optB88-vdW//rev-vdW-DF2 run on adsorbed RuO on Ru(0001) with preadsorbed B at 23.6 atoms/nm², 1.02 nm² surface supercell (remark: the same calculation in rev-vdW-DF2 missed its lab check on clean surfaces; the surface itself rearranges; the layer has a lower arrangement that the search missed; the search may have missed a lower arrangement of the layer) finished: formation energy (against Ru(s), H2O(g) and H2(g)) = -0.95 eV, change in adsorption energy from the clean surface (positive if weaker) = -2.04 eV